r²SCAN+rVV10 run on amorphous SiO2 with 4.1 OH per nm², reaction O-H* + Ru(EtCp)(dmpd) → O-Ru(EtCp)* + Hdmpd (Ru(EtCp)(dmpd) = (2,4-dimethylpentadienyl)(ethylcyclopentadienyl)ruthenium) at a full inhibitor layer of acetic acid (bound by AcOH + OH* → C2H3O2* + H2O; 3.4 per nm²), less one molecule per cell,, 1.45 nm² cell (remark: one patch of a glass that a learned potential made; the slab has a lower form) finished: interatomic distance between the reacting hydrogen and carbon atoms at the transition state = 1.57 Å, interatomic distance between the reacting ruthenium and oxygen atoms at the transition state = 2.25 Å, interatomic distance between the reacting oxygen and hydrogen atoms at the transition state = 1.09 Å, shortest reacting Ru–C distance at the TS (of 5) = 2.17 Å, d(Ru–C)_TS, longest of 5 reacting pairs = 3.51 Å
optB88-vdW//r²SCAN+rVV10 run on clean Ru(0001), reaction Ru(tmm)(CO)3 → Ru(tmm)(CO)2* + CO* (Ru(tmm)(CO)3 = tricarbonyl(trimethylenemethane)ruthenium) at a full inhibitor layer of 1,2,4-triazole (bound by triazole → C2H3N3*; 3.8 per nm²), less one molecule per cell,, A = 1.57 nm² per cell (remark: not checked against measurements; the inhibitors move aside, over an unknown barrier; the top may be a constrained point on the way into the layer) finished: transition-state level, with the zero of energy at the separated reactants = -0.53 eV, ΔETS, inhibited minus uninhibited surface, each at its best site = 2.62 eV
PW6B95-D3(BJ)//ωB97X-D3(BJ) run on gas-phase oxidative addition Pt(CH3)2(cod) + CH4 → PtH(CH3)3(cod), cod: 1,5-cyclooctadiene (remark: the same calculation in ωB97M-V missed its lab check on transition metals' reaction enthalpies; the path may end in a higher isomer of the product) finished: ΔH of reaction at 298 K = 143.1 kJ mol⁻¹
scalar-relativistic ωB97M-V run on pair of neutral Mo and Hg atoms in vacuum, lowest state found, referenced to the free atoms (remark: not checked against measurements) finished: pair interaction energy at an interatomic distance of 2.6 Å = 0.092 eV, pair interaction energy at an interatomic distance of 2.8 Å = -0.141 eV
DFT-PBEsol run on w-GaN:La with La at 33.3% of cation sites, (0001)-oriented film at +3% biaxial strain, single Ga₃₂La₁₆N₄₈ special quasirandom structure (remark: the same calculation in r2SCAN+rVV10 missed its lab check) finished: high-frequency dielectric constant perpendicular to the c axis = 7.72, high-frequency dielectric constant parallel to the c axis = 7.51
PBEsol on r²SCAN+rVV10 geometries run on substrate-free Hf₀.₅Zr₀.₅O₂ film 6 cation layers thick, cut parallel to the (100) plane of the antipolar Pbca crystal, orientation given for a 10.0 Å × 5.2 Å × 5.1 Å cell, alternating hafnium and zirconium planes, biaxial strain ε = -3%, bare surfaces (remark: not checked against measurements; it may have no barrier to the lower form; only metastable) finished: surface energy γ (mean of both faces, relative to the equally strained crystal) = 1.88 J m-2, energy relative to the unstrained bulk monoclinic (P21/c) phase = 602.0 meV per cation, abs(E_vac(top face) − E_vac(bottom face)) = 0.02 eV
DLPNO-CCSD(T)/CBS//B3LYP-D4 plus ωB97M-V/SMD solvation with no outer waters and a literature proton hydration energy run on aqueous-phase deprotonation step [MoO(O₂)₂(H₂O)₂] → [MoO(O₂)₂(OH)]⁻ + H₂O + H⁺, ligand, in any protonation state: peroxide (remark: the same calculation in ωB97M-V/SMD missed its lab check; the method's mean absolute error on like measurements is 4.4 log units) finished: acid dissociation constant (pKa) at 25 °C = -1.0
ωB97M-V//r²SCAN+rVV10 run on AlMe3 adsorbed on amorphous Ta2O5 with 4.7 OH per nm², non-dissociative adsorption, θ = 0.79 nm⁻² (remark: not checked against measurements; one small patch, and a learned potential made the glass; counts from the monomer, though the vapour can be largely dimers; the surface is metastable, as it has a lower form) finished: adsorption energy, negative when adsorption is favourable = -1.74 eV
HSE06 ΔSCF run on SiO₂ on strain-free, (001)-oriented Si₀.₅Ge₀.₅, Ge atom (bonded to 2 Si at 2.41 to 2.47 Å and 1 Ge at 2.50 Å; 0.0 Å from the defect's centre; 1.0 Å into the Si0.5Ge0.5 from the interface) at a Ge dangling bond (backed by two Si and one Ge) (charge -1; 1.0 Å into the Si0.5Ge0.5 from the interface) in a stack (remark: atoms' shifts narrowly missed their lab check; one small model of the interface; the alloy is an ordered stand-in) finished: Ge 2p XPS peak shift towards higher binding energy from the mean peak position inside defect-free Si₀.₅Ge₀.₅ = -1.46 eV
B3LYP-D4/C-PCM with no outer waters run on aqueous [Y(C4H4O6)(H2O)5]⁺, dodecahedral, singlet, ligand bound by 1 alcohol OH and 2 carboxyl O, protonated at alcohol O and coordinated alcohol O; ligand, in any protonation state: L-tartrate finished: oxygen–hydrogen bond length for the most positive hydrogen = 0.971 Å, ZPE correction = 556.1 kJ mol⁻¹, CN_Y = 8
ωB97M-V//ωB97X-D3(BJ) run on gaseous XeF⁺, cation of: xenon monofluoride finished: 2S+1 (ground state) = 1
binary-encounter-Bethe (BEB) theory on Hartree-Fock orbitals with an ωB97M-V threshold run on gaseous InHEt2, name: diethylhydridoindium (remark: not checked against measurements) finished: 70 eV total electron ionisation (EI) cross-section = 15.9 Å², 100 eV total electron ionisation (EI) cross-section = 15.5 Å², 200 eV total electron ionisation (EI) cross-section = 12.3 Å², 500 eV total electron ionisation (EI) cross-section = 7.34 Å², 1000 eV total electron ionisation (EI) cross-section = 4.49 Å²
one-shot HSE06 on r²SCAN+rVV10 orbitals and geometries run on a free-standing (100) film of 6 cation layers cut from antipolar orthorhombic (Pbca) ZrO2, indexed on a 10.1 × 5.3 × 5.1 Å cell, 1×2 cell, bare (remark: not checked against measurements; the k-mesh can miss a band edge) finished: electron affinity from the bulk CBM, averaged over both surfaces = 2.95 eV
HSE06 on r²SCAN geometries run on amorphous InGaZnO_x (In/Ga/Zn molar ratio 2/1/2), O atom (bonded to 2 In, 1 Ga and 1 Zn; 3.92 Å from the defect) at interstitial H (charge -1; as a hydroxyl; nearest metals Zn at 2.3 Å, In at 2.5 Å, Zn at 2.5 Å, In at 2.6 Å and Ga at 2.7 Å) (remark: such values missed their lab check; a learned potential made the glass; it may ionize in a larger cell; metals trap two of the electrons, and in HSE06 such forms are almost never as stable as charge +1; includes a lasting rearrangement of the glass) finished: ¹⁷O quadrupole coupling constant (C_Q) = -1.56 MHz
a collision-limit estimate on CCSD(T)//PBE0-D3(BJ) with Lindemann falloff run on gas-phase reaction RhCl(CO)2 → Rh(CO)2 + Cl (remark: not checked against measurements) finished: decadic logarithm of the maximum rate coefficient in s⁻¹ at 300 °C in 100 Pa of N₂ = -16.2
r²SCAN ΔSCF on r²SCAN+rVV10 geometries run on β-Si3N4(0001) with 6.0 NH2 and 6.0 NH per nm², Mo atom (in F4H2MoN; bonded to 4 F and N, and to N of the surface) of the adsorbed product of the step N-MoF5* + NH3 → N-MoF4(NH2)* + HF (earlier: MoF6 binds at N-H and loses F as HF), coverage 0.67 per nm² (remark: not checked against measurements; the product may have lower forms; functionals disagree widely; less sure for a transition metal in a compound) finished: initial-state contribution to the molybdenum 3d5/2 chemical shift from molybdenum with 6 bonded fluorine neighbours in MoF₆ vapour = -5.55 eV